First-principles data

PW6B95-D3(BJ)//ωB97X-D3(BJ) gives gaseous Rh(EtCp)(CO) a spin-splitting energy E(S = 1) − E(S = 0) of 6.6 kJ mol⁻¹.